{"formula": "Ag2CuSn", "sg": "P2_1/m", "xc": "r²SCAN", "N(E) within ~0.2 eV of E_F [states/eV per atom]": 0.242}
{"formula": "AlIn", "sg": "P4/mmm", "xc": "LDA", "N(E) within ~0.2 eV of E_F [states/eV per atom]": 0.414, "average electron speed at the Fermi level [10⁵ m/s]": 14.51}
{"formula": "HfNbCN", "sg": "P4/mmm", "case": "+1.5% biaxial strain in the (001) plane, other dimensions held", "xc": "PBE", "N(E) within ~0.2 eV of E_F [states/eV per atom]": 0.375, "average electron speed at the Fermi level [10⁵ m/s]": 7.599, "energy difference ΔE with respect to the unstrained lattice [meV per atom]": 10.83, "mean in-plane stress σ_∥ (positive = tensile) [GPa]": 10.11}
{"formula": "Ba2GaSbO6", "sg": "P4/mmm", "xc": "PBE", "remark": "doubtful", "N(E) within ~0.2 eV of E_F [states/eV per atom]": 0.021}
{"formula": "TaO2", "sg": "I41/amd", "case": "on the lattice of TiO2", "xc": "r²SCAN", "N(E) within ~0.2 eV of E_F [states/eV per atom]": 0.197}
{"formula": "LaYAu2Bi4", "sg": "P4mm", "case": "+2% uniaxial strain along [100]", "xc": "PBEsol", "N(E) within ~0.2 eV of E_F [states/eV per atom]": 0.422, "energy difference ΔE with respect to the unstrained lattice [meV per atom]": 1.490, "applied uniaxial stress (σ > 0 for tension) [GPa]": 1.025}
{"formula": "LiBiS3", "sg": "R-3c", "xc": "PBEsol", "remark": "doubtful: it relaxed to a cell whose proportions differ from the given one's by over 8%", "N(E) within ~0.2 eV of E_F [states/eV per atom]": 0.648}
{"formula": "TaVCN", "sg": "Pmm2", "case": "-0.75% uniaxial strain along [100]", "xc": "r²SCAN", "N(E) within ~0.2 eV of E_F [states/eV per atom]": 0.637, "energy difference ΔE with respect to the unstrained lattice [meV per atom]": 1.395, "applied uniaxial stress (σ > 0 for tension) [GPa]": -5.919}
{"formula": "Ca3In2", "sg": "P4/mbm", "xc": "r²SCAN", "remark": "doubtful", "N(E) within ~0.2 eV of E_F [states/eV per atom]": 0.623}
{"formula": "MgMnSn2H6", "sg": "Amm2", "xc": "PBEsol", "N(E) within ~0.2 eV of E_F [states/eV per atom]": 0.259, "near-E_F spin polarization [%]": -39.67, "maximum site-projected spin moment [μB]": 2.666}
{"formula": "Pb2AsVO6", "sg": "Amm2", "case": "on the lattice of Pb2SbVO6", "xc": "SCAN", "remark": "doubtful", "N(E) within ~0.2 eV of E_F [states/eV per atom]": 0.215}
{"formula": "Cd4SeTe3", "sg": "P4/mmm", "xc": "PBEsol", "N(E) within ~0.2 eV of E_F [states/eV per atom]": 0.410}
{"formula": "NbW3Se8", "case": "two-dimensional structure", "xc": "RPBE", "remark": "doubtful: the average over energy may be far from the value at the Fermi level itself, and can even change the other way", "N(E) within ~0.2 eV of E_F [states/eV per atom]": 0.437}
{"formula": "Mn5FeSn2", "sg": "Amm2", "xc": "LDA (VWN)", "N(E) within ~0.2 eV of E_F [states/eV per atom]": 1.100, "near-E_F spin polarization [%]": -45.67, "maximum site-projected spin moment [μB]": 3.067}
{"formula": "WHfTe4", "sg": "P3m1", "xc": "optB86b-vdW", "N(E) within ~0.2 eV of E_F [states/eV per atom]": 0.338}
{"formula": "PtCoGeSi", "sg": "Pmc21", "case": "-4.5% uniaxial strain along [100]", "xc": "revPBE", "N(E) within ~0.2 eV of E_F [states/eV per atom]": 0.316}
{"formula": "CaLaSn6", "sg": "P4/mmm", "case": "+2% biaxial strain in the (110) plane, other dimensions held", "xc": "PBEsol", "N(E) within ~0.2 eV of E_F [states/eV per atom]": 0.497, "energy difference ΔE with respect to the unstrained lattice [meV per atom]": 8.438, "mean in-plane stress σ_∥ (positive = tensile) [GPa]": 2.442}
{"formula": "PdNiSi2", "sg": "P21", "case": "-1% biaxial strain in the (010) plane", "xc": "PBE", "N(E) within ~0.2 eV of E_F [states/eV per atom]": 0.303, "energy difference ΔE with respect to the unstrained lattice [meV per atom]": 0.656, "mean in-plane stress σ_∥ (positive = tensile) [GPa]": -0.971}
{"formula": "As3Se2S", "sg": "P-3m1", "case": "at 15 GPa", "xc": "PBE+D3(BJ)", "N(E) within ~0.2 eV of E_F [states/eV per atom]": 0.439}
{"formula": "Fe4Co3Pd", "sg": "Im-3m", "xc": "r²SCAN+rVV10", "N(E) within ~0.2 eV of E_F [states/eV per atom]": 0.688, "near-E_F spin polarization [%]": -60.71, "maximum site-projected spin moment [μB]": 3.160}
{"formula": "BAlPSb", "sg": "R3m", "case": "at 4 GPa", "xc": "PBE+D3(BJ)", "N(E) within ~0.2 eV of E_F [states/eV per atom]": 0.307, "average electron speed at the Fermi level [10⁵ m/s]": 9.454}
{"formula": "Pb2Si3C3Sn2", "sg": "R3m", "case": "on the lattice of Ge2Si3C3Sn2", "xc": "LDA", "N(E) within ~0.2 eV of E_F [states/eV per atom]": 0.312}
{"formula": "alpha-NiS", "sg": "P63/mmc", "case": "+1.2% biaxial strain in the (0001) plane", "xc": "LDA", "N(E) within ~0.2 eV of E_F [states/eV per atom]": 0.620, "average electron speed at the Fermi level [10⁵ m/s]": 3.692, "energy difference ΔE with respect to the unstrained lattice [meV per atom]": 2.905, "mean in-plane stress σ_∥ (positive = tensile) [GPa]": 3.033}
{"formula": "TiPb2TaO6", "sg": "Pmm2", "xc": "r²SCAN", "N(E) within ~0.2 eV of E_F [states/eV per atom]": 0.311}